Simulation summary

Calculations on Cu$_{2}$InSn in Amm2 with GGA-PBEsol yield a calculated band gap of 0.00 eV.
Calculations on MnPt5Ga4 in P4/mmm with HSEsol yield a calculated band gap of 0.00 eV.
With PET-OMat-S (machine-learned potential), we obtain for In$_{5}$GaAlP$_{7}$ in R3m an elastic tensor component C$_{44}$ of 30.53 GPa, a Hill-averaged Poisson ratio of 0.270, a Vickers hardness H$_{V}$ from an empirical formula of 5.160 GPa, a polycrystalline longitudinal elastic wave velocity v$_{l}$ of 5.055 km s⁻¹, a polycrystalline transverse sound velocity of 2.836 km s⁻¹ and a Debye temperature derived from elastic moduli of 322.3 K.
With r2SCAN meta-GGA, we obtain for Ag$_{2}$AlInO$_{4}$ in P2/m a mean atomic volume of 12.8 Å³/atom.
Calculations on gold (Au) in Fm$\bar{3}$m (uniaxial ε_[110] = +2.4%, ε$_{⊥}$ = 0) with GGA-PBEsol yield a calculated band gap of 0.00 eV. Measurements on unstrained Au (Fm-3m) find a band gap of 0 eV (a metal, no gap).
Calculations on ScTi3Bi2P2 in P-6m2 (P3m1 order with 28% unlike pairs) with HSE06 hybrid DFT (remark: doubtful: it includes the strain energy of another functional's geometry) yield an energy difference ΔE with respect to the P3m1 arrangement having 24% dissimilar-atom pairs of -0.619 meV atom⁻¹.
Calculations on Fe$_{3}$PtPd$_{2}$Ni$_{2}$ in Amm2 with PET-OMat-S (machine-learned potential) yield an enthalpy of formation of -0.06 eV atom⁻¹.
With SevenNet-l3i5 (machine-learned potential), we obtain for Zr$_{4}$Pd$_{5}$In in P4/mmm a lowest optical phonon frequency at Γ (imaginary shown as negative) of 28.90 cm-1.
With HSE06 hybrid DFT, we obtain for YAuOS in Cmme a mean atomic volume of 17.6 Å³/atom.
With r2SCAN meta-GGA, we obtain for Pb$_{2}$RuTaO$_{6}$ in P4/mmm (under an applied pressure of 15 GPa) a lattice parameter a of 3.937 angstrom, a unit-cell parameter c of 7.834 angstrom, a density ρ of 10.84 g cm⁻³, a mean nearest-neighbour (NN) spacing of 2.088 angstrom, a d$_{min}$(Ru–first shell) of 1.968 angstrom and a longest Ru bond length in the first coordination shell of 1.987 angstrom.
With r2SCAN meta-GGA, we obtain for magnesium pyrovanadate (Mg$_{2}$V$_{2}$O$_{7}$) in P$\bar{1}$ (+0.5% [010] uniaxial strain) an electron effective mass m* of 6.20 m_e.
Calculations on FrKNaSb in P-3m1 with PET-MAD-S 1.6 (machine-learned potential) yield a mean atomic volume of 43.9 Å³/atom.
Calculations on Mo$_{4}$AgGeC$_{2}$ in P$\bar{6}$m2 with HSE06 hybrid DFT (remark: without LO-TO splitting) yield a highest phonon wavenumber at q = 0 (without LO–TO splitting) of 626 cm-1.
With GGA-PBEsol, we obtain for ScPd$_{6}$Pb$_{2}$ in P$\bar{6}$2m a bulk modulus K of 132 GPa.
With AM05, we obtain for fcc aluminum an average DOS within approximately ±0.2 eV of the Fermi level of 0.380 states/eV per atom and a Fermi-surface average of v$_{F}$ of 14.80 10⁵ m/s.
Calculations on GaIn$_{4}$AsSb$_{4}$ in R3m with PET-OMAD-S (machine-learned potential) yield a bulk modulus K of 44 GPa.